Simulation summary

The (101) surface of CaAl4 [I4/mmm] was studied in r²SCAN, where its work function equals 3.2 eV.

trigonal SnSb2Te3 [P3m1, No. 156] was studied in r2SCAN+rVV10, with independent particles, where its film's extinction coefficient k at 193 nm equals 1.46 and its film's refractive index n at 193 nm equals 1.32.

Within rev-vdW-DF2, triclinic HfTe4Cl6 [P-1, No. 2] is found to have a magnetic moment of 0.0 μB/atom.

tetragonal CoBa3O5 [I4/mcm, No. 140] was studied in r²SCAN, where its density equals 5.92 g/cm³, its energy above competing phases equals -12 meV/atom and its cohesive energy equals 5.17 eV/atom.